Computed values

Ti7Au (P4/mmm) | PET-OMAD-S (machine-learned potential) (remark: doubtful: it relaxed to a cell whose proportions differ from the given one's by over 8%) | Hill shear modulus 18.05 GPa | modulus of elasticity (Hill average) 51.39 GPa | elastic constant C11 156.9 GPa | elastic constant C12 88.41 GPa | elastic constant C13 99.54 GPa | elastic constant C33 124.6 GPa
MoHfFeAl (P4mm, no. 99) | SevenNet-0 (machine-learned potential) | Hill shear modulus 47.37 GPa | modulus of elasticity (Hill average) 129.0 GPa | elastic constant C11 212.0 GPa | elastic constant C12 131.3 GPa | elastic constant C13 136.1 GPa | elastic constant C33 175.2 GPa
SrMg₅ (P6/mmm, no. 191) | PET-OMat-S (machine-learned potential) | Hill shear modulus 17.95 GPa | modulus of elasticity (Hill average) 44.71 GPa | elastic constant C11 52.45 GPa | elastic constant C12 20.11 GPa | elastic constant C13 15.16 GPa | elastic constant C33 57.51 GPa
Ga₂AlP₂As (Imm2, no. 44) | SevenNet-0 (machine-learned potential) | Hill shear modulus 32.00 GPa | modulus of elasticity (Hill average) 83.98 GPa | Hill-averaged Poisson ratio 0.312 | empirically estimated Vickers hardness 4.832 GPa | polycrystalline P-wave velocity 5.512 km/s | aggregate shear-wave velocity V_S 2.881 km/s